Calculated properties

## Ag2 Sn1 Zn1 (P4/mmm)
r2SCAN meta-GGA results
density of states at the Fermi energy including spin-orbit interaction: 0.32 per eV per atom

## ZrPtAu (Cmcm)
r2SCAN meta-GGA results
density of states at the Fermi energy including spin-orbit interaction: 0.33 per eV per atom

## Ge1 Te1 Ti1 (P4/nmm)
r2SCAN+rVV10 results
density of states at the Fermi energy including spin-orbit interaction: 0.25 per eV per atom

## Au1 Nb1 Pd4 (C2/m)
r2SCAN meta-GGA results
density of states at the Fermi energy including spin-orbit interaction: 0.78 per eV per atom

## HfPtIn (P-62c)
r2SCAN meta-GGA results
density of states at the Fermi energy including spin-orbit interaction: 0.27 per eV per atom

## Dy6Ni2Sn (Immm)
r2SCAN meta-GGA results
density of states at the Fermi energy including spin-orbit interaction: 0.84 per eV per atom

## Pd3 Pt1 Sb1 (C2/m)
r2SCAN meta-GGA results
density of states at the Fermi energy including spin-orbit interaction: 0.48 per eV per atom

## Au5 Ge1 Zn4 (P4/mmm)
r2SCAN meta-GGA results
density of states at the Fermi energy including spin-orbit interaction: 0.24 per eV per atom